Within r2SCAN+rVV10, CsIn4As3Se2 in P-4m2 is found to have a D_calc of 5.39 g/cm^3, an E_hull (compound itself excluded from the hull) of 21 meV/atom and an energy of cohesion of 3.25 eV atom⁻¹. Within r²SCAN, Cs2CuBi in Cmcm is found to have a D_calc of 5.25 g/cm^3 and an energy of cohesion of 2.21 eV atom⁻¹.